Formula  Symmetry  System  Method  Remark  Result
CaYbCo4Ge4  Cmmm  -  PBEsol  doubtful: it relaxed to a cell whose proportions differ from the given one's by over 8%  theoretical VBM–CBM gap 0.0 eV
NbB3  R-3m  -  PBEsol  -  heat of formation -0.4 eV per atom
Ga2ZnSe2Te2  P1  -  r2SCAN  -  mean electronic dielectric constant ε_∞ 7.929; static refractive index n(0) averaged over directions 2.816
ZrW3B4  Pmm2  -  LAK  doubtful: it includes the strain energy of another functional's geometry  heat of formation -0.4 eV per atom
TlMgRbF4  I4mm  (001) in-plane biaxial strain of +2.4%  PET-OMat-S (machine-learned potential)  -  E_strained − E_unstrained 4.661 meV/atom; mean in-plane stress (negative in compression) 1.742 GPa
Cu5Ag  P4/mmm  +1.5% strain applied along the [110] axis  PET-OMAD-S (machine-learned potential)  -  E_strained − E_unstrained 0.878 meV/atom; uniaxial stress (+ tensile, − compressive) 1.475 GPa
SnHfGe2O8  Cmmm  -  PBEsol  -  lowest zone-centre optic mode frequency (negative when imaginary) 83.26 1/cm; mean electronic dielectric constant ε_∞ 4.699; static refractive index n(0) averaged over directions 2.168
SbGaSSe2  R3m  -  rVV10  -  bulk modulus K 36 GPa